DFT results

When a vacant N site near the interface of Si3N4 on both polar faces of GaN (amorphous Si3N4 on GaN(000-1) (N face), interface no. 2, 5.3 Å from the interface into the Si3N4, site with 3 Si nearest neighbours) is calculated with TASK (remark: one site in one model; includes a wider rearrangement of the stack; the defect moves or rebonds away from this site; the same calculation in HSE06 missed its lab check), the transition level above valence band of GaN (+1/0) is 1.75 eV.